Simulation summary

Calculations on a (10-11) slab of Sr6Rh2Ag (space group P-31m) (9.5 Å film) with r²SCAN+SOC yield a calculated band gap of 0.00 eV. Calculations on a neutral Zn vacancy (site 1 of 4) in Mg2CdZn4O7 (space group R3m) (42-atom cell) with HSE06 yield a calculated largest spacing between adjacent energy levels near the Fermi level of 0.948 eV, a net spin magnetization integrated over the cell of 2 μ_B and a largest atomic spin magnetic moment of 0.610 μ_B. With LDA, we obtain for Au2Sn (space group I4/mmm) a calculated band gap of 0.00 eV. With optB86b-vdW, we obtain for Pt3PdCoNiSi6 (space group Pm) (remark: doubtful: it includes the strain energy of another functional's geometry) a mixing enthalpy with respect to Pmm2 Pt3PdNi2Si6 and Pmm2 Pt3PdCo2Si6 of -17.16 meV/atom. With HSE06, we obtain for a (100) slab of LaSc2Rh9 (space group C2/m) (12.6 Å film) an electron work function of 4.19 eV. Calculations on a (010) film of VRh5 (about 11 Å thick, with Ru for the outermost Rh) with optB88-vdW yield a mean density of states in a window of roughly ±0.2 eV centred on EF of 1.095 states/eV per atom. With r2SCAN, we obtain for a (010) slab of Pd3CuGa2 (space group Ibam) (13.1 Å film) an electron work function of 4.73 eV. With r2SCAN, we obtain for Zn substituting for Al (site 2 of 2) in GaAl3N4 (space group P-4m2) (1 in 24) a net spin magnetization integrated over the cell of 1 μ_B and a largest atomic spin magnetic moment of 0.146 μ_B. With LDA, we obtain for the neutral oxygen interstitial in TlNiGaF6 (space group P312) (27-atom cell) a net spin magnetization integrated over the cell of 6 μ_B and a largest atomic spin magnetic moment of 1.656 μ_B. With PBE0, we obtain for a neutral selenium vacancy (site 2 of 3) in ordered BaSe1.5S0.5 (space group P1) (36-atom cell) a calculated largest spacing between adjacent energy levels near the Fermi level of 2.788 eV and a calculated energy separation between the highest filled and lowest empty states of 2.788 eV. With r²SCAN+SOC, we obtain for a neutral palladium-on-indium antisite defect in Mg5Pd4In4 (space group P-1) (26-atom cell) a mean density of states in a window of roughly ±0.4 eV centred on EF of 0.306 states/eV per atom. With r²SCAN+SOC, we obtain for the (100) surface of In4AlPSb4 (space group Imm2) (4.4 Å film) an EA of 3.71 eV. Calculations on a germanium substitutional on oxygen in pyrite iridium oxide (1 in 32) with PBEsol yield an energy of substitution of 3.83 eV. With HSE06, we obtain for an antimony substitutional on tellurium (site 2 of 2) in ordered Ba0.5Sr0.5Te (space group R3m) (1 in 14) (remark: doubtful: the cell isn't fully relaxed) a calculated largest spacing between adjacent energy levels near the Fermi level of 1.417 eV, a calculated energy separation between the highest filled and lowest empty states of 0.735 eV, a net spin magnetization integrated over the cell of 1 μ_B and a largest atomic spin magnetic moment of 0.408 μ_B. Calculations on an antimony substitutional on magnesium in Cs3MgH5 (space group I4/mcm) (1 in 4) with vdW-DF2 yield a calculated largest spacing between adjacent energy levels near the Fermi level of 1.233 eV and a calculated energy separation between the highest filled and lowest empty states of 0.155 eV. Calculations on a (010) slab of Mg2Nb2O7 (space group C2/m) (13.1 Å film) with rev-vdW-DF2 yield a calculated minimum direct band gap of 3.676 eV. With HSE06, we obtain for YInZnS3 (space group Cmcm) a calculated largest spacing between adjacent energy levels near the Fermi level of 2.606 eV and a calculated energy separation between the highest filled and lowest empty states of 2.606 eV. With PET-OMat-S (machine-learned potential), we obtain for a neutral aluminum vacancy (site 2 of 3) in Ba2MgGa3Al4 (space group P-4m2) (30-atom cell, from the pure elements) an energy of formation of 0.82 eV. Calculations on a (010) slab of tsumgallite (HGaO2) (4.5 Å film) with PBEsol yield an ionization energy of 8.42 eV. With r²SCAN+D3(BJ)+SOC, we obtain for YScPt2Ag2 (space group Pm) (remark: doubtful: it includes the strain energy of another functional's geometry) a mixing enthalpy with respect to Cmcm YPtAg and Cmcm ScPtAg of 20.82 meV/atom. Calculations on S substituting for Te (site 1 of 2) in Ta2WSe4Te2 (space group P3m1) (1 in 8) with r2SCAN (remark: doubtful: the cells may differ in a second way, such as a distortion that only some of them made, so their differences needn't come from the stated change) yield a mean density of states in a window of roughly ±0.4 eV centred on EF of 0.480 states/eV per atom. With r2SCAN, we obtain for a (110) slab of Ce2Si7 (space group Cmmm) (22.8 Å film) a γ_surf of 1.05 J m-2. Calculations on a gallium substitutional on aluminum (next to 1 As and 3 Sb) in ordered AlP0.25As0.25Sb0.5 (space group P3m1) (1 in 36) with HSE06 yield a calculated largest spacing between adjacent energy levels near the Fermi level of 1.048 eV and a calculated energy separation between the highest filled and lowest empty states of 1.048 eV. Calculations on a neutral sulfur-on-titanium antisite defect in TiSnS2Se2 (space group Cm) (36-atom cell) with r²SCAN+SOC (remark: doubtful: the average over energy may be far from the value at the Fermi level itself, and can even change the other way) yield a mean density of states in a window of roughly ±0.4 eV centred on EF of 0.150 states/eV per atom.